Computed values

With PBEsol, we obtain for CrFe₃S₆ [R3̄] a density of 4.882 g/cm³, a mean distance to the nearest neighbour of 2.229 Å, a lattice constant a of 5.801 Å, a lattice constant c of 14.42 Å and a mean distance from the Fe site to its 6 nearest neighbours of 2.250 Å. Calculations on Co₄CO [Fdd2] with PBEsol yield a density of 7.515 g/cm³, a mean distance to the nearest neighbour of 1.828 Å, a lattice constant a of 8.305 Å, a lattice constant b of 8.422 Å, a lattice constant c of 6.665 Å and a mean distance from the O site to its 6 nearest neighbours of 2.172 Å. Calculations on In5Ga3As8 [C2/m] with r²SCAN yield a density of 6.699 g/cm³, a mean distance to the nearest neighbour of 2.718 Å, a lattice constant a of 13.59 Å, a lattice constant b of 7.868 Å, a lattice constant c of 6.795 Å and a β of the conventional cell of 109.3 °. Calculations on AlPbTe3 [P-31m] with r2SCAN+D3(BJ) yield a density of 6.514 g/cm³, a mean distance to the nearest neighbour of 2.829 Å, a lattice constant a of 7.403 Å, a lattice constant c of 6.627 Å and a mean distance from the Pb site to its 4 nearest neighbours of 3.055 Å. Calculations on Fe2Se3 [R-3] with PBEsol yield a density of 7.212 g/cm³, a mean distance to the nearest neighbour of 2.358 Å, a lattice constant a of 6.065 Å, a lattice constant c of 15.12 Å and a mean distance from the Se site to its 4 nearest neighbours of 2.390 Å. With HSE06, we obtain for Cs₂AgBr₇ [I4/mmm] a density of 3.995 g/cm³, a mean distance to the nearest neighbour of 2.811 Å, a lattice constant a of 8.187 Å, a lattice constant c of 11.57 Å and a mean distance from the Cs site to its 12 nearest neighbours of 4.113 Å. Calculations on Au₇Pt₂ [P3̄1m] with r²SCAN yield a density of 19.25 g/cm³, a mean distance to the nearest neighbour of 2.871 Å, a lattice constant a of 4.989 Å, a lattice constant c of 7.076 Å and a mean distance from the Pt site to its 12 nearest neighbours of 2.875 Å. Calculations on CsMg2I5 [C2] with r²SCAN yield a density of 3.702 g/cm³, a mean distance to the nearest neighbour of 2.875 Å, a lattice constant a of 13.40 Å, a lattice constant b of 6.223 Å, a lattice constant c of 8.946 Å and a β of the conventional cell of 101.1 °. With r²SCAN, we obtain for Cr₃Pd [Pm3̄n] a density of 8.886 g/cm³, a mean distance to the nearest neighbour of 2.374 Å, a lattice constant a of 4.612 Å and a mean distance from the Cr site to its 14 nearest neighbours of 2.680 Å. Calculations on Be₁₂Ta [I4/mmm] with r²SCAN yield a density of 4.283 g/cm³, a mean distance to the nearest neighbour of 2.162 Å, a lattice constant a of 7.302 Å, a lattice constant c of 4.205 Å and a mean distance from the Ta site to its 20 nearest neighbours of 2.680 Å. Experimentally, it has a density of 4.1 g/cm³ and a = 7.334, c = 4.267 Å (ThMn12 type). With PBEsol, we obtain for TaMn₂In [P4/mmm] a density of 11.36 g/cm³, a mean distance to the nearest neighbour of 2.647 Å, a lattice constant a of 3.150 Å, a lattice constant c of 5.976 Å and a mean distance from the Mn site to its 9 nearest neighbours of 2.688 Å. With r²SCAN, we obtain for Fe6NiPtN2 [P4/mmm] (P4/mmm order with 33% unlike pairs) a density of 9.235 g/cm³ and a mean distance to the nearest neighbour of 2.057 Å. Calculations on YAuZn₂Ge [I4mm] with PBEsol yield a density of 8.889 g/cm³, a mean distance to the nearest neighbour of 2.622 Å, a lattice constant a of 4.004 Å, a lattice constant c of 11.40 Å and a mean distance from the Y site to its 16 nearest neighbours of 3.292 Å. With PBEsol, we obtain for FeCo3N [Pm-3m] (+2.4% uniaxial strain along [110]) a density of 8.108 g/cm³, a mean distance to the nearest neighbour of 1.992 Å, a shortest distance from N to its first shell of neighbours of 1.834 Å, a longest distance from N to its first shell of neighbours of 1.856 Å and a mean transverse strain of -0.718 %. With r²SCAN, we obtain for Nb₂WMoO₈ [Cmmm] a density of 7.094 g/cm³, a mean distance to the nearest neighbour of 1.996 Å, a lattice constant a of 6.914 Å, a lattice constant b of 6.939 Å, a lattice constant c of 5.792 Å and a mean distance from the Mo site to its 6 nearest neighbours of 2.088 Å. With PBEsol, we obtain for Mg5SnSTeSe4 [Cm] a density of 4.532 g/cm³, a mean distance to the nearest neighbour of 2.701 Å, a lattice constant a of 17.19 Å, a lattice constant b of 3.950 Å, a lattice constant c of 7.939 Å and a β of the conventional cell of 103.3 °. Calculations on Pt₂Co₃Rh [Pmm2] with r²SCAN yield a density of 14.05 g/cm³, a mean distance to the nearest neighbour of 2.561 Å, a lattice constant a of 2.692 Å, a lattice constant b of 3.574 Å, a lattice constant c of 8.229 Å and a mean distance from the Pt site to its 12 nearest neighbours of 2.722 Å. With rev-vdW-DF2, we obtain for KPb₂F₅ [I4/mmm] a density of 6.323 g/cm³, a mean distance to the nearest neighbour of 2.400 Å, a lattice constant a of 4.634 Å, a lattice constant c of 13.42 Å and a mean distance from the K site to its 12 nearest neighbours of 3.020 Å. With PBEsol, we obtain for MnFeSn₂ [P4/mmm] (remark: not the ground state) a density of 9.160 g/cm³, a mean distance to the nearest neighbour of 2.737 Å, a lattice constant a of 4.478 Å, a lattice constant c of 3.148 Å and a mean distance from the Sn site to its 8 nearest neighbours of 2.737 Å. Calculations on Y3PS2 [C2/c] with r²SCAN yield a density of 4.610 g/cm³, a mean distance to the nearest neighbour of 2.764 Å, a lattice constant a of 6.833 Å, a lattice constant b of 11.84 Å, a lattice constant c of 6.837 Å and a β of the conventional cell of 109.5 °. Calculations on Pd₄Ag₂MgZn [P4/mmm] with r²SCAN yield a density of 9.905 g/cm³, a mean distance to the nearest neighbour of 2.680 Å, a lattice constant a of 4.204 Å, a lattice constant c of 6.934 Å and a mean distance from the Mg site to its 12 nearest neighbours of 2.746 Å. With r²SCAN, we obtain for PtFe [R3̄m] a density of 14.89 g/cm³, a mean distance to the nearest neighbour of 2.681 Å, a lattice constant a of 2.730 Å, a lattice constant c of 13.01 Å and a mean distance from the Fe site to its 12 nearest neighbours of 2.705 Å. In experiments on PtFe (P4/mmm), the density is 15.5 g/cm³ (equiatomic permanent-magnet alloy). Calculations on In4AlP3Sb2 [Imm2] with r²SCAN yield a density of 4.866 g/cm³, a mean distance to the nearest neighbour of 2.602 Å, a lattice constant a of 4.285 Å, a lattice constant b of 4.314 Å, a lattice constant c of 30.38 Å and a mean distance from the In site to its 4 nearest neighbours of 2.656 Å. With r²SCAN, we obtain for Cu7Cd [Fm-3m] a density of 9.249 g/cm³, a mean distance to the nearest neighbour of 2.605 Å, a lattice constant a of 7.369 Å and a mean distance from the Cd site to its 12 nearest neighbours of 2.605 Å.